Relaxed structures from a DFT study of interstitial O near the interface of SiO2 on 4H-SiC(11-20)

They can include metastable forms and reference structures, such as a clean host or a free molecule. Learned potentials proposed many of the starting structures, and made any amorphous part.

A periodic cell (C160H8O115Si212), relaxed in HSE06:
495
Lattice="10.6618 10.0772 0 -10.6618 10.0772 0 0.455 0.5969 26.1351" pbc="T T T"
C -2.542 12.208 0.504
C 8.099 12.22 0.543
Si 6.415 7.657 0.593
C -4.237 9.534 0.614
C 6.421 9.56 0.629
Si -7.857 10.236 0.635
Si 2.802 10.239 0.638
C -7.85 12.152 0.592
C 2.843 12.163 0.602
Si 4.503 5.206 0.745
C -6.108 7.087 0.668
C 4.585 7.1 0.662
Si -4.315 7.633 0.672
Si -2.532 10.3 0.713
Si 8.119 10.325 0.731
Si -4.333 12.766 0.745
Si 4.575 15.278 0.739
Si -0.767 15.464 0.725
C -0.605 17.33 0.742
Si 1.01 2.641 0.781
C 0.916 4.535 0.798
C -4.326 4.611 0.842
Si -0.748 5.357 0.805
C -0.612 7.224 0.753
C -9.575 9.527 0.765
C 1.081 9.517 0.758
Si 1.036 12.722 0.769
Si 6.329 12.822 0.795
C 0.917 14.622 0.752
Si 1.175 7.675 0.907
C -4.452 14.611 0.897
Si 1.18 17.761 0.897
Si -1.64 12.82 2.117
Si 0.128 0.181 2.234
Si -1.645 2.743 2.153
C -3.39 7.119 2.231
C 7.279 7.115 2.187
Si 3.736 7.727 2.249
Si -1.614 7.781 2.242
C -6.986 9.618 2.203
C 3.677 9.629 2.205
C -1.643 9.668 2.231
C 9.015 9.672 2.235
Si -5.213 10.226 2.165
Si 5.452 10.239 2.168
Si 0.129 10.257 2.227
C -5.208 12.109 2.246
Si -6.976 12.758 2.185
Si 3.701 12.754 2.2
C 3.676 14.638 2.246
C -1.636 14.713 2.22
Si -1.613 17.861 2.232
C 0.113 2.063 2.275
C -1.642 4.631 2.288
C 3.626 4.56 2.271
Si -3.414 5.237 2.327
Si 1.882 5.168 2.314
Si -6.943 7.718 2.257
C 0.123 12.143 2.256
C 5.462 12.127 2.276
Si 1.899 15.246 2.277
Si -3.411 15.315 2.273
C 1.99 7.04 2.383
C 1.984 17.114 2.376
Si 6.382 7.732 3.742
C -4.303 9.622 3.726
C 6.359 9.62 3.724
C -7.872 12.139 3.742
C 2.791 12.144 3.746
C -2.527 12.175 3.705
C 8.131 12.173 3.73
Si 1.008 2.687 3.803
C -4.318 4.581 3.825
C 0.996 4.568 3.84
Si -0.761 5.222 3.823
Si 4.565 5.203 3.773
C -6.049 7.105 3.78
C -0.744 7.124 3.789
C 4.616 7.104 3.774
Si -4.282 7.739 3.771
Si 1.04 7.728 3.828
C -9.634 9.614 3.769
C 1.029 9.618 3.767
Si -7.862 10.249 3.752
Si -2.533 10.281 3.755
Si 2.801 10.252 3.753
Si 8.127 10.279 3.763
Si -4.313 12.764 3.765
Si 1.01 12.764 3.791
Si 6.35 12.768 3.795
C 1.011 14.645 3.808
C -4.317 14.652 3.785
Si -0.756 15.298 3.777
Si 4.572 15.284 3.787
C -0.746 17.199 3.777
Si 1.035 17.802 3.824
Si 0.132 0.171 5.311
C 0.125 2.061 5.332
Si -1.647 2.698 5.298
C -1.652 4.585 5.342
C 3.686 4.578 5.319
Si -3.424 5.214 5.345
Si 1.911 5.208 5.344
C -3.407 7.11 5.314
C 7.254 7.106 5.294
Si -6.962 7.728 5.309
Si -1.637 7.741 5.319
Si 3.703 7.727 5.305
C -6.972 9.617 5.293
C -1.648 9.632 5.297
C 3.69 9.617 5.293
C 9.013 9.628 5.3
Si -5.198 10.25 5.281
Si 5.465 10.245 5.283
Si 0.133 10.251 5.307
C -5.198 12.143 5.304
C 0.126 12.141 5.321
C 5.461 12.139 5.321
Si -6.978 12.765 5.288
Si -1.647 12.776 5.279
Si 3.683 12.764 5.295
C -1.646 14.662 5.307
C 3.683 14.654 5.319
Si -3.424 15.287 5.314
Si 1.909 15.284 5.332
C 1.922 17.179 5.347
Si -1.639 17.813 5.309
C 1.925 7.104 5.351
Si 4.579 5.208 6.85
C -6.076 7.103 6.842
C 4.587 7.103 6.84
Si -4.302 7.732 6.843
Si 6.361 7.728 6.833
C -9.641 9.618 6.85
C -4.31 9.621 6.828
C 1.021 9.62 6.848
C 6.352 9.617 6.829
Si -7.864 10.248 6.835
Si 2.799 10.247 6.835
Si -2.535 10.255 6.836
Si 8.127 10.252 6.839
C -7.867 12.142 6.831
C -2.536 12.149 6.827
C 2.793 12.141 6.833
C 8.124 12.146 6.84
Si -4.313 12.768 6.844
Si -0.755 15.289 6.845
C -0.748 17.186 6.846
Si 1.017 2.689 6.864
C -4.313 4.578 6.871
C 1.022 4.577 6.876
Si -0.753 5.213 6.865
C -0.746 7.11 6.854
Si 1.031 7.731 6.869
Si 1.016 12.766 6.858
Si 6.347 12.765 6.858
C -4.308 14.656 6.852
C 1.02 14.654 6.864
Si 4.576 15.286 6.854
Si 1.028 17.806 6.866
C 0.126 2.066 8.406
Si -1.649 2.691 8.385
C -1.642 4.58 8.394
C 3.691 4.576 8.388
Si -3.417 5.21 8.397
Si 1.916 5.208 8.404
C -3.41 7.105 8.378
C 1.922 7.104 8.399
C 7.251 7.105 8.373
Si -6.967 7.726 8.373
Si -1.636 7.732 8.386
Si 3.697 7.725 8.373
C -6.977 9.615 8.374
C -1.648 9.621 8.376
C 3.685 9.614 8.375
C 9.014 9.619 8.377
Si -5.201 10.248 8.371
Si 5.461 10.245 8.374
Si 0.129 10.251 8.386
C -5.202 12.143 8.385
C 0.125 12.144 8.4
C 5.457 12.14 8.394
Si -6.98 12.764 8.37
Si -1.65 12.769 8.375
Si 3.68 12.762 8.373
C -1.641 14.657 8.379
C 3.687 14.652 8.389
Si -3.416 15.287 8.384
Si 1.913 15.285 8.398
C 1.919 17.181 8.396
Si -1.637 17.807 8.381
Si 0.128 20.327 8.388
Si 1.013 2.689 9.948
C -4.303 4.575 9.933
C 1.03 4.577 9.943
Si -0.745 5.209 9.922
Si 4.585 5.204 9.922
C -6.07 7.097 9.896
C -0.738 7.104 9.918
C 4.593 7.097 9.898
Si -4.296 7.728 9.91
Si 1.034 7.73 9.93
Si 6.367 7.727 9.909
C -9.649 9.621 9.928
C -4.316 9.618 9.912
C 1.013 9.622 9.928
C 6.346 9.617 9.915
Si -7.871 10.243 9.912
Si -2.539 10.248 9.911
Si 2.792 10.242 9.914
Si 8.123 10.247 9.913
C -7.874 12.135 9.899
C -2.542 12.143 9.916
C 2.786 12.134 9.901
C 8.119 12.142 9.922
Si -4.318 12.765 9.929
Si 1.012 12.766 9.945
Si 6.343 12.763 9.936
C -4.301 14.654 9.926
C 1.028 14.654 9.937
Si -0.746 15.286 9.912
Si 4.583 15.28 9.923
C -0.739 17.181 9.914
Si 1.032 17.806 9.928
C -3.381 7.103 11.438
C 7.281 7.104 11.44
Si -6.957 7.712 11.424
Si 3.706 7.711 11.426
C -6.984 9.602 11.45
C -1.655 9.621 11.447
C 9.007 9.621 11.448
Si -5.22 10.251 11.447
Si -6.994 12.756 11.428
Si 3.668 12.755 11.431
C -1.628 14.655 11.446
C 0.11 2.079 11.509
Si -1.66 2.69 11.46
C -1.628 4.578 11.454
C 3.697 4.561 11.458
Si -3.405 5.206 11.461
Si 1.931 5.209 11.475
C 1.931 7.103 11.458
Si -1.61 7.734 11.455
C 3.679 9.601 11.452
Si 5.443 10.249 11.453
Si 0.121 10.257 11.469
C -5.217 12.143 11.472
C 5.444 12.141 11.479
C 0.111 12.156 11.507
Si -1.66 12.767 11.454
C 3.695 14.637 11.457
Si -3.404 15.284 11.456
Si 1.929 15.285 11.471
C 1.93 17.18 11.457
Si -1.611 17.811 11.452
Si 0.12 20.334 11.468
C -6.012 7.034 12.894
C 4.652 7.033 12.898
Si -4.278 7.738 12.947
C -7.928 12.11 12.906
C 2.734 12.108 12.909
C -4.284 4.567 13.015
C 1.081 4.619 13.047
Si -0.712 5.228 12.966
Si 4.599 5.156 13
C -0.706 7.11 12.998
Si 1.075 7.741 13.008
Si 6.385 7.737 12.954
C -4.358 9.628 12.979
C 1 9.618 13.004
C 6.305 9.627 12.988
Si -7.897 10.23 12.983
Si -2.578 10.224 12.979
Si 2.768 10.228 12.987
Si 8.084 10.224 12.979
C -2.577 12.122 12.988
C 8.084 12.121 12.992
Si -4.332 12.761 13.028
Si 6.329 12.759 13.034
C -4.282 14.645 13.011
C 1.081 14.697 13.043
Si 4.598 15.233 12.999
Si -0.711 15.306 12.959
C -0.708 17.188 12.995
Si 1.074 17.819 13.007
C 0.999 19.695 13.002
Si 1.016 2.721 13.059
Si 1.017 12.798 13.056
Si -1.684 2.726 14.44
Si -6.803 7.682 14.39
Si 3.861 7.678 14.396
Si -7.093 12.669 14.426
Si 3.57 12.668 14.429
Si -1.683 12.806 14.434
C -1.627 4.605 14.474
Si -3.377 5.3 14.489
C -3.4 7.16 14.494
C 2.077 7.205 14.53
C 7.261 7.158 14.508
Si -1.64 7.696 14.521
C -6.949 9.524 14.481
C 3.717 9.52 14.487
C -1.674 9.554 14.459
C 8.988 9.555 14.458
Si 0.035 10.215 14.503
Si 10.696 10.216 14.5
C -1.624 14.686 14.467
Si -3.375 15.375 14.488
C 2.076 17.285 14.532
Si -1.641 17.777 14.518
C 0.061 2.035 14.589
C 3.725 4.495 14.585
Si 1.992 5.324 14.593
Si -5.218 10.22 14.567
Si 5.449 10.213 14.582
C -5.305 12.117 14.556
C 0.061 12.114 14.587
C 5.359 12.114 14.565
C 3.725 14.572 14.582
Si 1.994 15.403 14.589
H -2.168 9.932 15.361
H 8.494 9.931 15.361
H -7.784 12.157 15.625
H 2.877 12.159 15.629
O -5.904 7.268 15.725
O 4.756 7.259 15.736
O -4.232 5.009 15.85
O 0.961 5.054 15.819
O -0.965 6.912 15.845
O -7.604 9.48 15.79
O -4.463 9.467 15.82
O 3.057 9.476 15.793
O 6.2 9.451 15.84
O -4.229 15.081 15.85
O 0.962 15.139 15.816
O -0.96 17.001 15.841
Si -0.646 5.303 15.909
O 0.56 9.461 15.853
O -5.185 12.765 15.852
O 5.476 12.769 15.858
Si -0.643 15.394 15.897
O 0.56 19.543 15.852
O 0.34 2.423 15.98
Si -4.369 7.822 15.962
Si 6.291 7.806 15.99
Si 1.783 8.407 15.956
O -2.2 12.421 15.96
O 8.462 12.408 15.964
O 0.339 12.516 15.973
Si -5.67 14.351 15.98
Si 4.99 14.356 15.979
Si 1.784 18.491 15.96
Si -0.968 2.79 16.941
Si -0.967 12.895 16.93
O -1.049 4.409 17.214
O -1.057 14.512 17.203
O 4.377 4.588 17.428
O -3.733 7.496 17.422
O 1.663 7.622 17.353
O 4.366 14.675 17.422
O 1.65 17.724 17.367
O 6.903 7.461 17.472
O -0.967 2.04 18.34
O -0.955 12.175 18.34
Si -3.515 8.113 18.916
Si 1.708 7.8 18.953
Si 7.141 8.103 18.957
O 8.592 8.828 18.978
O -2.075 8.865 18.984
Si 4.567 14.336 18.978
Si -6.1 14.356 18.992
Si 1.718 17.842 18.971
O 3.282 8.042 19.246
O -4.825 9.037 19.153
O 5.836 9.031 19.168
O -7.378 8.036 19.258
O 0.603 8.919 19.346
O -6.583 12.869 19.303
O 4 12.875 19.274
O 6.132 14.365 19.347
O -4.544 14.48 19.4
O 0.589 18.911 19.445
O -6.949 10.428 19.658
O 3.726 10.429 19.659
O 1.381 6.484 19.847
O 1.415 16.493 19.82
Si -1.336 2.071 19.91
O 3.702 5.294 19.878
Si -6.264 9.015 19.881
Si 4.391 9.011 19.882
Si -1.333 12.213 19.904
O 3.772 15.377 19.895
Si -0.849 9.216 20.002
Si -0.877 19.225 20.041
O -3.48 7.065 20.136
O 7.782 12.513 20.147
O -2.878 12.595 20.125
O 1.759 2.02 20.268
O 7.205 7.17 20.297
Si -7.316 11.833 20.271
Si 3.312 11.827 20.257
O 1.721 12.059 20.255
O -1.006 10.75 20.442
O 9.667 10.686 20.476
Si 6.896 13.76 20.64
O -0.481 3.155 20.733
Si -3.766 13.818 20.656
Si 2.443 5.701 20.795
O -0.473 13.275 20.758
Si 2.49 15.755 20.793
Si 1 2.975 21.326
O -2.915 4.864 21.317
Si 1.014 13.04 21.326
O -2.881 14.989 21.336
O 1.711 4.417 21.42
O -0.933 8.432 21.4
O -6.061 8.643 21.436
O 4.601 8.618 21.431
O 1.776 14.457 21.413
O -1.104 18.391 21.419
Si -3.483 6.347 21.584
O 5.838 13.309 21.747
Si -3.487 16.425 21.678
O -6.891 11.897 21.821
O 3.73 11.896 21.812
O -4.812 13.373 21.776
O 3.034 6.586 22.022
O 3.031 16.678 22.012
O -4.995 6.357 22.172
O 5.682 6.372 22.273
Si -6.246 7.358 22.399
Si 4.394 7.364 22.422
O -2.545 7.01 22.716
Si -5.624 12.342 22.699
Si 5.018 12.299 22.677
O 1.007 2.294 22.802
Si -1.672 8.361 22.827
O 1.057 12.347 22.795
Si -1.688 18.469 22.91
O 5.895 11 23
O -4.712 11.073 23.024
O -2.553 16.998 23.019
O -2.672 9.581 23.147
O 7.953 9.589 23.146
O -6.262 7.881 23.921
O 4.383 7.906 23.929
Si -3.421 10.768 23.948
O -2.494 12.099 23.944
O 8.059 12.122 23.947
O -0.53 8.278 23.977
Si 7.174 10.766 23.957
O -6.123 13.051 24.047
O -0.481 18.438 23.968
O -0.637 3.763 24.057
O 4.59 12.992 24.055
O -0.502 13.859 24.087
Si 0.837 3.123 24.181
Si 0.94 13.171 24.178
O -2.843 14.676 24.177
O 2.287 14.072 24.347
O 2.195 4.009 24.352
O -3.076 4.572 24.463
Si -1.943 13.421 24.711
Si -2.028 3.316 24.774
Si -2.703 16.216 24.852
Si 3.603 3.678 25.145
Si 3.687 13.739 25.148
O 7.751 7.788 25.368
Si -6.698 8.354 25.392
Si 3.964 8.357 25.412
Si -0.356 8.972 25.419
O -4.156 10.5 25.398
O 6.476 10.513 25.414
Si -0.363 19.108 25.441
Si -2.895 5.798 25.535
O -3.212 7.417 25.483
O -6.781 9.99 25.498
O 3.871 9.995 25.5
O -1.511 10.102 25.537
O 9.184 10.203 25.531
O 4.179 5.116 25.602
O 0.969 9.945 25.552
O 0.827 12.49 25.643
O 4.339 15.176 25.551
O -1.289 15.855 25.58
O 0.985 20.048 25.555
O 0.739 2.458 25.657
O -1.288 5.646 25.704
O 2.479 7.747 25.731
H -4.619 12.975 25.678
O 2.476 17.831 25.716
H 6.014 12.984 25.765
O -4.05 15.894 25.755
H 1.921 15.605 26.025
H 1.904 5.535 26.07

A periodic cell (C160H8O115Si212, charge -1, net moment 1 μB), relaxed in HSE06:
495
Lattice="10.6618 10.0772 0 -10.6618 10.0772 0 0.455 0.5969 26.1351" pbc="T T T"
C 4.603 7.149 0.574
C -4.254 9.515 0.629
Si -7.88 10.205 0.642
Si 2.789 10.257 0.643
C -7.862 12.112 0.601
C -2.536 12.164 0.554
C 2.834 12.171 0.612
C 8.103 12.215 0.557
C -6.114 7.072 0.677
Si -4.324 7.622 0.681
Si 6.44 7.683 0.691
C 6.431 9.574 0.656
Si -2.547 10.274 0.745
Si 8.128 10.316 0.741
Si -4.314 12.841 0.748
Si 4.57 15.264 0.745
Si -0.81 15.419 0.727
Si 1.005 2.617 0.783
C 0.914 4.515 0.792
Si -0.746 5.345 0.811
C -0.597 7.208 0.759
C -9.598 9.494 0.767
C 1.073 9.518 0.768
Si 1.026 12.722 0.779
Si 6.327 12.807 0.804
C 0.902 14.611 0.773
C -4.304 14.684 0.812
C -0.623 17.289 0.756
C -4.33 4.598 0.852
Si 1.191 7.676 0.894
Si 1.156 17.729 0.901
Si -1.647 12.807 2.142
Si 0.122 0.16 2.239
Si -1.644 2.733 2.161
C -3.388 7.106 2.235
Si 3.755 7.676 2.205
Si -1.607 7.765 2.247
C -6.991 9.608 2.21
C 3.679 9.603 2.194
C 9.013 9.658 2.25
Si -5.214 10.229 2.163
Si 0.123 10.248 2.236
Si 5.447 10.235 2.179
C -5.188 12.112 2.247
Si -6.957 12.711 2.177
Si 3.696 12.751 2.205
Si -1.622 17.839 2.248
C 0.111 2.047 2.281
C -1.641 4.621 2.295
Si -3.414 5.225 2.333
Si 1.892 5.155 2.289
C 7.268 7.122 2.283
Si -6.949 7.706 2.262
C -1.645 9.646 2.252
C 0.119 12.131 2.269
C 5.456 12.122 2.287
C 3.671 14.631 2.255
C -1.654 14.697 2.256
Si 1.889 15.236 2.284
Si -3.438 15.31 2.284
C 3.59 4.457 2.432
C 2.002 7.022 2.367
C 1.979 17.103 2.385
C -4.307 9.614 3.731
C 6.353 9.621 3.744
Si 2.805 10.233 3.745
C -2.529 12.161 3.729
C 8.129 12.166 3.738
Si 1.014 2.675 3.801
C -4.319 4.573 3.832
C 1.003 4.558 3.836
Si -0.756 5.212 3.824
Si 4.598 5.198 3.797
C -6.049 7.097 3.785
C -0.737 7.11 3.793
C 4.617 7.094 3.769
Si -4.282 7.732 3.772
Si 1.05 7.713 3.819
Si 6.382 7.733 3.788
C -9.636 9.601 3.777
C 1.031 9.603 3.77
Si -7.865 10.232 3.758
Si -2.536 10.271 3.767
Si 8.124 10.271 3.771
C -7.871 12.118 3.753
C 2.792 12.13 3.75
Si -4.313 12.762 3.775
Si 1.01 12.753 3.797
Si 6.348 12.761 3.801
C -4.306 14.648 3.82
C 1.008 14.634 3.821
Si -0.763 15.286 3.788
Si 4.57 15.277 3.79
C -0.745 17.188 3.795
Si 1.032 17.789 3.83
Si 0.131 0.164 5.313
C 0.126 2.055 5.334
Si -1.646 2.691 5.3
C -1.649 4.578 5.345
C 3.69 4.571 5.338
Si -3.422 5.209 5.346
Si 1.917 5.199 5.342
C -3.404 7.104 5.316
C 1.927 7.095 5.35
C 7.255 7.103 5.332
Si -6.962 7.72 5.313
Si -1.633 7.733 5.319
Si 3.703 7.718 5.299
C -6.972 9.607 5.301
C -1.647 9.622 5.307
C 3.69 9.609 5.295
C 9.013 9.623 5.31
Si -5.199 10.244 5.284
Si 0.135 10.241 5.308
Si 5.463 10.244 5.293
C -5.199 12.135 5.315
C 0.126 12.131 5.33
C 5.459 12.137 5.33
Si -6.976 12.758 5.292
Si -1.648 12.769 5.29
Si 3.681 12.757 5.297
C 3.682 14.647 5.324
C -1.643 14.655 5.329
Si -3.418 15.283 5.334
Si 1.908 15.277 5.336
Si -1.638 17.806 5.321
C 1.924 17.172 5.355
C -6.073 7.097 6.846
C 4.587 7.099 6.842
Si -4.3 7.727 6.844
C -4.31 9.615 6.833
C 6.351 9.615 6.839
Si -7.864 10.243 6.837
Si -2.534 10.25 6.84
Si 2.798 10.241 6.834
Si 8.126 10.248 6.843
C -7.867 12.136 6.837
C -2.536 12.142 6.839
C 2.793 12.135 6.838
C 8.124 12.142 6.844
Si 1.018 2.684 6.864
C -4.311 4.575 6.874
C 1.023 4.573 6.877
Si -0.75 5.208 6.866
Si 4.583 5.204 6.862
C -0.744 7.104 6.857
Si 1.032 7.725 6.866
Si 6.361 7.726 6.851
C -9.641 9.613 6.855
C 1.021 9.613 6.852
Si -4.313 12.763 6.851
Si 1.016 12.76 6.861
Si 6.347 12.763 6.861
C 1.022 14.649 6.872
C -4.306 14.651 6.871
Si -0.752 15.285 6.855
Si 4.577 15.28 6.855
C -0.745 17.181 6.858
Si 1.03 17.801 6.87
C 0.125 2.064 8.407
Si -1.649 2.689 8.385
C -1.641 4.577 8.396
C 3.691 4.573 8.397
Si -3.415 5.208 8.397
Si 1.917 5.205 8.404
C -3.408 7.103 8.381
C 1.922 7.102 8.399
C 7.253 7.102 8.386
Si -6.965 7.723 8.374
Si -1.635 7.729 8.385
Si 3.697 7.723 8.371
C -6.976 9.611 8.377
C -1.647 9.618 8.38
C 3.685 9.612 8.377
C 9.014 9.617 8.382
Si -5.201 10.245 8.373
Si 0.129 10.248 8.387
Si 5.46 10.245 8.377
C -5.203 12.139 8.392
C 0.125 12.141 8.406
C 5.456 12.139 8.398
Si -6.98 12.761 8.373
Si -1.65 12.766 8.381
Si 3.679 12.76 8.374
C 3.688 14.649 8.392
C -1.64 14.654 8.39
Si -3.414 15.284 8.394
Si 1.915 15.282 8.401
C 1.922 17.178 8.401
Si -1.636 17.805 8.386
Si 0.129 20.325 8.389
Si 1.013 2.689 9.947
C -4.302 4.576 9.934
C 1.03 4.576 9.943
Si -0.744 5.209 9.92
Si 4.586 5.203 9.926
C -6.068 7.097 9.898
C -0.737 7.104 9.919
C 4.593 7.097 9.898
Si -4.294 7.728 9.91
Si 1.034 7.729 9.927
Si 6.367 7.727 9.913
C -9.648 9.621 9.93
C -4.316 9.617 9.914
C 1.013 9.621 9.928
C 6.346 9.617 9.917
Si -7.871 10.242 9.913
Si -2.539 10.248 9.912
Si 2.79 10.242 9.912
Si 8.122 10.247 9.914
C -7.875 12.134 9.902
C -2.543 12.142 9.922
C 2.785 12.134 9.902
C 8.118 12.142 9.923
Si -4.319 12.764 9.932
Si 1.012 12.766 9.947
Si 6.343 12.764 9.936
C -4.301 14.652 9.934
C 1.029 14.653 9.941
Si -0.745 15.286 9.917
Si 4.584 15.28 9.923
C -0.737 17.181 9.919
Si 1.034 17.806 9.928
C -3.379 7.105 11.439
C 7.282 7.105 11.439
Si -6.956 7.713 11.423
Si 3.706 7.713 11.424
C -1.655 9.623 11.448
C 9.007 9.623 11.449
Si -5.22 10.252 11.447
Si 5.441 10.252 11.449
Si -6.994 12.758 11.429
Si 3.666 12.757 11.43
C 0.11 2.081 11.508
Si -1.66 2.692 11.457
C -1.627 4.58 11.452
C 3.697 4.563 11.46
Si -3.404 5.208 11.46
Si 1.931 5.21 11.473
C 1.932 7.104 11.456
Si -1.609 7.736 11.453
C -6.984 9.603 11.45
C 3.678 9.604 11.451
Si 0.12 10.259 11.466
C -5.218 12.144 11.475
C 5.442 12.144 11.478
C 0.109 12.158 11.509
Si -1.661 12.769 11.457
C 3.696 14.639 11.457
C -1.628 14.657 11.45
Si -3.404 15.285 11.46
Si 1.93 15.287 11.472
C 1.932 17.181 11.457
Si -1.61 17.813 11.453
Si 0.12 20.336 11.468
C -6.01 7.037 12.892
C 4.652 7.037 12.895
Si -4.277 7.742 12.946
Si 6.385 7.741 12.946
C -7.929 12.113 12.907
C 2.732 12.113 12.908
C -4.283 4.572 13.012
C 1.082 4.623 13.044
Si -0.71 5.233 12.961
Si 4.599 5.16 13.001
C -0.705 7.115 12.995
Si 1.076 7.746 13.004
C -4.358 9.632 12.979
C 0.999 9.622 13
C 6.304 9.632 12.981
Si -7.897 10.233 12.982
Si -2.579 10.229 12.977
Si 2.765 10.234 12.982
Si 8.083 10.229 12.979
C -2.579 12.126 12.99
C 8.082 12.126 12.988
Si -4.333 12.765 13.029
Si 6.329 12.766 13.031
C -4.283 14.648 13.014
C 1.081 14.701 13.043
Si 4.598 15.237 12.997
Si -0.712 15.31 12.961
C -0.705 17.192 12.994
Si 1.076 17.823 13.005
C 0.999 19.699 13.002
Si 1.016 2.725 13.056
Si 1.015 12.803 13.057
Si -1.685 2.735 14.431
Si -6.802 7.686 14.387
Si 3.863 7.687 14.392
Si -7.093 12.675 14.426
Si 3.568 12.677 14.427
Si -1.686 12.813 14.437
C -1.625 4.615 14.467
Si -3.375 5.306 14.486
C -3.4 7.166 14.495
C 2.08 7.211 14.524
C 7.264 7.165 14.49
Si -1.64 7.705 14.515
C -6.948 9.527 14.478
C 3.713 9.528 14.48
C -1.675 9.561 14.456
C 8.988 9.56 14.457
Si 0.032 10.224 14.497
Si 10.697 10.22 14.501
C -1.627 14.692 14.468
Si -3.378 15.382 14.489
C 2.078 17.288 14.525
Si -1.638 17.781 14.514
C 0.06 2.042 14.584
C 3.725 4.5 14.584
Si 1.994 5.331 14.589
Si -5.218 10.225 14.566
Si 5.443 10.227 14.568
C -5.306 12.121 14.555
C 0.058 12.121 14.587
C 5.355 12.125 14.558
C 3.725 14.579 14.579
Si 1.994 15.408 14.587
H -2.168 9.937 15.359
H 8.496 9.934 15.362
H -7.783 12.163 15.626
H 2.876 12.168 15.627
O -5.903 7.273 15.722
O 4.767 7.278 15.727
O -4.228 5.012 15.845
O 0.961 5.066 15.814
O -0.964 6.926 15.838
O -7.603 9.483 15.785
O -4.463 9.472 15.819
O 0.56 9.474 15.845
O 3.056 9.482 15.787
O 6.203 9.476 15.818
O -5.182 12.77 15.849
O -4.234 15.091 15.849
O 0.962 15.141 15.812
O -0.957 17.005 15.835
O 0.563 19.545 15.85
Si -0.645 5.32 15.9
Si 1.779 8.415 15.947
O 5.472 12.775 15.854
Si -0.643 15.399 15.898
O 0.335 2.442 15.969
Si -4.37 7.828 15.966
Si 6.304 7.832 15.961
O -2.203 12.426 15.962
O 8.457 12.424 15.953
O 0.334 12.517 15.975
Si -5.672 14.355 15.983
Si 4.991 14.364 15.977
Si 1.786 18.49 15.954
Si -0.974 2.816 16.927
Si -0.971 12.898 16.936
O -1.058 4.433 17.202
O -1.056 14.517 17.202
O 1.632 7.628 17.336
O 1.667 17.703 17.347
O 4.361 4.581 17.422
O -3.742 7.504 17.428
O 6.971 7.512 17.406
O 4.37 14.699 17.414
O -0.97 2.081 18.326
O -0.965 12.183 18.346
Si 1.693 7.822 18.936
Si -3.521 8.119 18.925
Si 7.184 8.147 18.898
O -2.081 8.867 18.988
O 8.602 8.943 18.96
Si -6.115 14.366 18.993
Si 4.552 14.385 18.979
Si 1.723 17.877 18.95
O 5.844 9.03 19.116
O -7.373 8.073 19.23
O 3.265 8.088 19.194
O -4.824 9.053 19.165
O 0.589 8.941 19.338
O -6.599 12.883 19.321
O 3.922 12.962 19.294
O 6.115 14.364 19.351
O -4.558 14.473 19.381
O 0.61 18.981 19.352
O 3.763 10.498 19.501
O -6.947 10.45 19.687
O 3.676 5.316 19.85
O 1.364 6.502 19.817
Si 4.387 9.067 19.802
O 1.411 16.547 19.828
Si -1.325 2.132 19.898
Si -6.266 9.033 19.889
Si -1.345 12.23 19.915
O 3.787 15.47 19.87
Si -0.858 9.229 20.009
Si -0.836 19.309 20.006
O -3.487 7.065 20.14
O 7.283 7.115 20.119
O 7.784 12.53 20.138
O -2.885 12.618 20.133
Si 3.306 11.826 20.225
O 1.755 2.055 20.279
Si -7.323 11.853 20.302
O 1.709 12.015 20.263
O -1.029 10.76 20.448
O 9.731 10.768 20.455
Si 6.876 13.755 20.643
O -0.478 3.238 20.702
Si -3.787 13.84 20.659
Si 2.433 5.74 20.78
O -0.462 13.281 20.756
Si 2.491 15.785 20.778
Si 0.991 3.022 21.321
O -2.935 4.856 21.32
Si 1.026 13.037 21.313
O 1.81 14.447 21.348
O -2.935 15.007 21.346
O 1.716 4.457 21.431
O -0.938 8.443 21.406
O -6.071 8.639 21.439
O 4.52 8.764 21.372
O -0.961 18.517 21.395
Si -3.486 6.342 21.588
Si -3.495 16.497 21.578
O 5.824 13.288 21.748
O 3.756 11.825 21.772
O -4.845 13.367 21.756
O -6.907 11.896 21.856
O 5.615 6.494 22.013
O 2.999 6.676 21.969
O 3.025 16.676 22.023
O -4.995 6.363 22.183
Si 4.371 7.47 22.334
Si -6.253 7.357 22.406
O -2.522 6.979 22.712
Si -5.623 12.349 22.714
Si 5.011 12.263 22.674
O -2.572 17.125 22.747
O 0.973 2.318 22.786
Si -1.674 8.346 22.834
O 1.094 12.37 22.791
Si -1.674 18.463 22.841
O 5.905 10.99 23.029
O -4.699 11.089 23.04
O -2.713 9.527 23.162
O 8.007 9.618 23.156
O 4.298 8.04 23.831
O -6.268 7.872 23.93
O -0.53 8.274 23.982
Si -3.421 10.738 23.969
Si 7.195 10.747 23.974
O -2.419 12 23.988
O 8.054 12.123 23.979
O 4.546 12.975 24.035
O -0.517 18.394 23.969
O -0.642 3.771 24.082
O -6.111 13.059 24.067
O -0.536 13.811 24.068
Si 0.824 3.111 24.186
Si 0.928 13.184 24.177
O 2.191 3.977 24.361
O 2.268 14.097 24.359
O -2.971 14.477 24.447
O -3.083 4.568 24.474
O 6.133 6.19 24.69
Si -2.032 3.315 24.793
Si -1.915 13.323 24.796
Si 3.671 13.735 25.144
Si 3.59 3.64 25.165
Si 3.965 8.453 25.342
Si -2.989 15.923 25.326
Si -6.71 8.333 25.402
Si -0.36 8.957 25.432
O -4.173 10.473 25.412
O 6.482 10.473 25.429
Si -0.403 19.044 25.439
Si -2.903 5.791 25.546
O -3.224 7.407 25.489
O -6.798 9.968 25.503
O 3.84 10.082 25.463
O 9.163 10.164 25.549
O 0.949 9.951 25.566
O -1.536 10.052 25.576
O 0.828 12.497 25.643
O 4.347 15.162 25.552
O -1.319 15.717 25.613
O 0.953 19.999 25.565
O 0.732 2.43 25.657
O 4.073 5.073 25.726
O -1.296 5.645 25.716
O 7.82 7.591 25.673
O 2.502 7.795 25.711
H -4.647 12.954 25.749
O 2.471 17.801 25.728
H 6.014 12.964 25.771
H 1.893 15.595 26.039
H 1.898 5.517 26.064
Si 5.361 5.989 26.101
